Calculated properties

formula & space group & system & theory & ΔHf [eV atom⁻¹] & measured \\
\hline
Al₃NbO₆ & #14 & - & r2SCAN meta-GGA & -3.09 & - \\
YNbPd₂Se₅ & #1 & - & r2SCAN+rVV10 & -1.00 & - \\
AgCuPO₄ & #2 & - & r2SCAN+rVV10 & -1.49 & - \\
Nb₂SeS₂ & #11 & - & r2SCAN+rVV10 & -1.21 & - \\
NaSc3Ti5V6N15 & C2 & - & r2SCAN meta-GGA & -1.61 & - \\
Fe₃Ir₈Ge & #189 & - & r2SCAN meta-GGA & 0.01 & - \\
WNi₃P₅ & #31 & - & r2SCAN+rVV10 & -0.45 & - \\
CuRu₂OI₆ & #7 & - & r2SCAN+rVV10 & -0.26 & - \\
IrTeF₇ & #12 & - & r2SCAN+rVV10 & -1.88 & - \\
Ag₂Ta₂Se₅ & #11 & - & r2SCAN+rVV10 & -0.59 & - \\
AlMo3O6 & R32 & - & r2SCAN meta-GGA & -2.13 & - \\
Sr₆Ge & #6 & - & r2SCAN meta-GGA & -0.25 & - \\
VSi₄C₅ & #82 & - & GGA-PBEsol & -0.03 & - \\
LiMnP & P4/nmm & - & HSE06 hybrid DFT & -0.78 & - \\
ScC₃Bi₄ & #156 & - & r2SCAN+rVV10 & -0.11 & - \\
ZnSnSiO₅ & #54 & - & r2SCAN+rVV10 & -2.19 & - \\
Zr₂VAl₃ & #194 & - & r2SCAN meta-GGA & -0.51 & - \\
IrWO₅ & #2 & - & r2SCAN+rVV10 & -1.72 & - \\
ordered Sc₀.₇₅Al₀.₂₅N & #156 & - & r2SCAN meta-GGA & -1.91 & - \\
Ti3Ag2Ge3 & P21/m & - & r2SCAN meta-GGA & -0.41 & - \\
YTaF₈ & #89 & - & r2SCAN+rVV10 & -3.89 & - \\
Y₃O₄ & #227 & - & r2SCAN meta-GGA & -3.48 & - \\
hafnium(II) oxide (HfO) & #12 & no spin & r2SCAN meta-GGA & -2.82 & - \\
YGePo & P21/m & no spin & r2SCAN meta-GGA & -0.82 & - \\
ordered In₀.₅Ga₁.₅O₃ & #15 & - & r2SCAN meta-GGA & -2.02 & - \\
copper(II) metaborate (CuB₂O₄) & #55 & - & r2SCAN+U+rVV10 & -2.02 & - \\
VWCr₂ & #129 & - & r2SCAN meta-GGA & -0.01 & - \\
NiSi2 & Cmcm & - & r2SCAN meta-GGA & 0.00 & NiSi2 (CaF2 type, Fm-3m): formation enthalpy -20.7 kcal/mol, or -0.299 eV/atom \\
CaRu₂O₄ & #62 & - & r2SCAN meta-GGA & -1.64 & - \\
Nb₄Fe₅Sb₄ & #215 & - & r2SCAN meta-GGA & -0.10 & - \\
Co₂VGe & #225 & - & r2SCAN meta-GGA & -0.24 & - \\
BaW₂O₇ & #14 & - & r2SCAN meta-GGA & -2.62 & - \\